LDA gives C<sub>2</sub>H<sub>6</sub>Hg (space group P2<sub>1</sub>/c, no. 14) (remark: doubtful) a hole mass (harmonic mean over directions) of 2.124 m_e.
r2SCAN predicts that Fe2CoPd (space group P-6m2) (remark: doubtful: it includes the strain energy of another functional's geometry) has a formation energy of 0.06 eV per atom.
EAM (force field) predicts that Ag6Cu (space group R-3) has a volume of 16.5 Å³ per atom.
r2SCAN gives BeMg2SeTe2 (space group Imm2) (-1.2% biaxial strain in the (010) plane) a theoretical smallest direct gap of 2.063 eV.